First-principles data

Q: What does DFT (PBEsol) give for IrKS₂ (P3̄m1, #164)?
A: The ΔEf is -0.77 eV/atom.

Q: What does PBEsol+D3 give for Al₂MgSe₄ (R3̄m, #166)?
A: The ΔEf is -0.97 eV/atom.

Q: What does PET-OMAD-S (machine-learned potential) give for ordered Ti₀.₂₅Zr₀.₇₅ (Pmm2, #25)?
A: The ΔEf is 0.04 eV/atom.

Q: What does DFT (PBEsol) give for Bi₂LaNaO₆ (R3, #146)?
A: The ΔEf is -1.75 eV/atom.

Task: estimate the BEEF-vdW result for cubic antiperovskite OSiSr₃ (Pm3̄m, #221).
Answer: ΔEf -1.34 eV/atom

Task: estimate the DFT (r2SCAN) result for Li5InO4 (C2/m).
Answer: ΔEf -1.88 eV/atom

Task: estimate the PET-OMat-S (machine-learned potential) result for Ga3AlP4 (Pmm2).
Answer: ΔEf -0.47 eV/atom

Q: What does DFT (r2SCAN) give for TeTi₅ (C2/m, #12)?
A: The ΔEf is -0.25 eV/atom.

Q: What does hybrid DFT (HSE06) give for Au₂Ir₂Ni (R3̄m, #166)?
A: The ΔEf is 0.16 eV/atom.

Task: estimate the r²SCAN+rVV10 result for PbSn₃Te₄ (Pm3̄m, #221) (remark: doubtful: it includes the strain energy of another functional's geometry).
Answer: ΔEf -0.33 eV/atom

Q: What does DFT (LDA) give for ScCu4Ga (Cmmm)?
A: The ΔEf is -0.26 eV/atom.

Q: What does r²SCAN+rVV10 give for chromium ditelluride (CrTe₂) (Pa3̄, #205)?
A: The ΔEf is -0.32 eV/atom.

Task: estimate the hybrid DFT (HSE06) result for Al₄AuZn (I4₁/amd, #141) (remark: doubtful: it includes the strain energy of another functional's geometry).
Answer: ΔEf -0.20 eV/atom

Q: What does optB86b-vdW give for ordered Mg₀.₅Zn₀.₅Sr (Fm3̄m, #225)?
A: The ΔEf is -0.11 eV/atom.

Task: estimate the DFT (LDA) result for PtS₄Se₂Ti₂ (P3m1, #156).
Answer: ΔEf -1.05 eV/atom

Q: What does DFT (PBEsol) give for stannite Cu₂SiTe₄Zn (I4̄2m, #121)?
A: The ΔEf is -0.14 eV/atom.

Q: What does BEEF-vdW give for NiRhCo8 (P4/m)?
A: The ΔEf is 0.02 eV/atom.

Task: estimate the rVV10 result for Ga₂N₄SnZn (Pmm2, #25) (remark: doubtful: it includes the strain energy of another functional's geometry).
Answer: ΔEf -0.20 eV/atom

Task: estimate the DFT (r2SCAN) result for Ag₃Au₄ (I4/mmm, #139).
Answer: ΔEf -0.04 eV/atom

Q: What does PET-OMat-S (machine-learned potential) give for Ga₄Nb₃Pd₄Zr (Cm, #8)?
A: The ΔEf is -0.48 eV/atom.

Q: What does TM give for TlCuTe (P4/nmm) (remark: doubtful: it includes the strain energy of another functional's geometry)?
A: The ΔEf is -0.09 eV/atom.

Q: What does PET-OMAD-S (machine-learned potential) give for Al₂BN₃ (Cmc2₁, #36)?
A: The ΔEf is -1.30 eV/atom.

Q: What does hybrid DFT (HSE06) give for Sc3GaN (P63/mmc)?
A: The ΔEf is -1.13 eV/atom.

Task: estimate the vdW-DF2 result for Ga7P2Bi3Sb2 (R3m) (remark: doubtful: it includes the strain energy of another functional's geometry).
Answer: ΔEf -0.03 eV/atom